Crystal, Space group, Functional, Remark, Magnetization M [μB/atom]
Y3Au3Sb4, I-43d, DFT-r2SCAN, -, 0.00
PtAg5, P-3m1, DFT-r2SCAN, -, 0.00
TiAg20Au15, Pmm2, DFT-r2SCAN, the magnetic order is undecided, 0.05
Sr3MgSi2O8, C2/c, r2SCAN+rVV10, -, 0.00
Zr6CoIn2, P-62m, DFT-r2SCAN, the magnetic order is undecided, 0.18
ErIrIn, P-62m, DFT-r2SCAN, 4f moments left out, 0.00
Zn16TcSi15O48, P1, PBE0, the magnetic order is undecided, 0.04
Ra2ZrS4, I4/mmm, DFT-r2SCAN, -, 0.00
CsY2CuS4, Cmcm, r2SCAN+rVV10, -, 0.00
Pb15TaTe24, P1, r2SCAN+rVV10, the magnetic order is undecided, 0.03
Pd5In3, Pbam, DFT-r2SCAN, -, 0.00
GaAl3As4, I-42m, r2SCAN+rVV10, -, 0.00
CaSc4Rh5, P4/mmm, DFT-r2SCAN, -, 0.00
Ag2GaAlO4, P-3m1, DFT-HSE06, -, 0.00
thortveitite-type Er2Si2O7, -, DFT-r2SCAN, 4f moments left out, 0.00
Nb2OF8, P2/c, DFT-r2SCAN, -, 0.00